Calculated properties

According to r2SCAN+rVV10, a full inhibitor layer of 1-hexyne (bound by BuCCH → C6H9* + ½ H2) on bare Cu(111) (1.48 nm² cell, 6.1 molecules per nm²) has a mean length of the C-Cu bonds to the surface of 2.05 Å, a mean Bader charge of a molecule's largest adsorbed fragment of -0.53 e and a change in the cell's dipole moment from the uninhibited surface (positive if its positive end points outward) of 1.99 e Å.